Computed values

At the B2GP-PLYP-D3(BJ)//ωB97X-D3(BJ) level, the gas-phase dissociation WO2(NMe2)2 → WO2(NMe2) + NMe2 (remark: not checked against measurements) shows a bond dissociation energy at 0 K of 4.00 eV.
According to rev-vdW-DF2, CH₂CH adsorbed on the Al-terminated Al₃Ti(110) surface has a minimum bond length from adsorbed-species carbon to surface aluminum of 1.99 Å, a minimum bond length from adsorbed-species carbon to surface titanium of 2.29 Å, a max. C-H bond length (adsorbate) of 1.12 Å and a length of the C–C bond in the adsorbed state of 1.50 Å.